ordered Mg₀.₄Zn₀.₆Se₀.₈Te₀.₂ (R3m), (11-20) slab, 8.2 Å film by PBEsol → CBM depth below vacuum 3.73 eV
zinc-blende aluminum arsenide, neutral native As interstitial, 32-atom cell by r2SCAN → maximum host-atom displacement 1.220 Å
Rb₂SrSn₂Se₄ (C2/m), (100) slab, 7.9 Å film by HSE12s → theoretical bandgap 2.03 eV
La2Zr3Zn2 (R3m), (11-20) surface, 10.2 Å film by HSE06 (remark: doubtful: it includes the strain energy of another functional's geometry) → surface energy σ 1.23 J/m2
elpasolite cesium sodium lanthanum chloride, Ca atom occupying a Na lattice site, 1 in 4 by PBEsol (remark: doubtful: the moment doesn't fit the electron count, so bands are partly filled on this k-mesh) → net μ_spin per cell 0.500 Bohr magnetons, largest single-site spin moment (m_max) 0.041 Bohr magnetons
TiMo₃Ga₂C₂ (P3m1) by r2SCAN → lattice parameter a 3.052 Å, length of lattice vector c 13.12 Å
Ba₈Ir₄Cu₃Au (R3m) by PBEsol → theoretical bandgap 0.00 eV
ordered Zr₁.₅Ti₀.₅CoGe (Pm) by PET-OMat-S (machine-learned potential) → volume per atom 17.1 Å^3/atom
Li₂CdTl (F-43m), (110) slab, 7.1 Å film by PBEsol → workfunction 3.97 eV
C₃NH₅Br (P-1), nanosheet, 1 layer by rVV10 → energy of cleavage 0.33 J/m2
K₂NaYI₆ (R3), Te atom occupying an I lattice site (site 2 of 2), 1 in 18 by r2SCAN → net μ_spin per cell 1 Bohr magnetons, largest single-site spin moment (m_max) 0.606 Bohr magnetons
MgSc₂Ni (P4/mmm) by r2SCAN+rVV10 → volume per atom 19.3 Å^3/atom
cobalt(II) fluorosulfate (P-3), nanosheet, 1 layer by HISS → conduction-band effective mass 5.76 m_0
MgTi₄O₈ (F-43m), (001) slab, 4.2 Å film by HISS (remark: doubtful) → CBM depth below vacuum 2.69 eV
YH₂Cl (P6/mmm), (11-20) slab, 7.6 Å film by r2SCAN → CBM depth below vacuum 3.16 eV
CsLiI2 (P4/nmm) by PBEsol+SOC → E_f -1.53 eV per atom
rock-salt yttrium monosulfide, (001) slab, 10.9 Å film by mBEEF → workfunction 2.42 eV
RhGa₄ (P-42₁c), (001) slab, 9.7 Å film by r2SCAN → surface energy σ 1.09 J/m2
Fe₃Co₂PtNi₆ (Pmm2), neutral antisite Fe on the Pt sublattice, 48-atom cell, from the pure elements by BEEF-vdW (remark: doubtful: it includes the strain energy of another functional's geometry) → E_form 0.38 eV
YAlN2 (Pna21), (010) surface, 7.0 Å film by HSE06 → E_vac − E_VBM 4.55 eV
RhCo (C2/m) by PBEsol → lattice parameter a 8.565 Å, unit cell dimension b 2.607 Å, length of lattice vector c 4.402 Å, mass per unit volume 11.16 g/cm³, average nearest-neighbour interatomic distance 2.506 Å, β (conventional cell) 101.4 deg
KInO₂ (P6₃/mmc) by r2SCAN+D4 → E_f -1.85 eV per atom
CaPd4P2 (P42/mnm), (001) surface, 3.7 Å film by r2SCAN → surface energy σ 1.20 J/m2
CaGaAlS₄ (C2/c), Co atom occupying a Ga lattice site, 1 in 6 by r2SCAN → ΔE_sub 1.78 eV
La₃Bi₂Te (Immm) by r2SCAN → electronic density of states near the Fermi level (within about 0.2 eV) 0.371 states/eV per atom
Ti3Pt (Pm-3n), Ge substituting for Ti, 1 in 24 by r2SCAN+SOC → electronic density of states near the Fermi level (within about 0.4 eV) 1.075 states/eV per atom
CN (Pnnm), Ni substituting for N, 1 in 24 by HSE06 → ΔE_sub 3.97 eV
LaTaGe (P4/nmm) by r2SCAN → volume per atom 23.4 Å^3/atom
CaPtIn₅ (P4/mmm), Ge atom occupying an In lattice site (11-fold site), 1 in 20 by r2SCAN+SOC → electronic density of states near the Fermi level (within about 0.4 eV) 0.341 states/eV per atom
Ru₂Co₃Al₅ (P4/mmm), (110) slab, 8.2 Å film by mTASK → electronic density of states near the Fermi level (within about 0.2 eV) 0.527 states/eV per atom
ZrRhZnIn (F-43m), (110) slab, 4.6 Å film by r2SCAN → workfunction 4.29 eV
Pd₃In (Pmmn), (100) slab, 6.9 Å film by PBEsol → surface energy σ 1.42 J/m2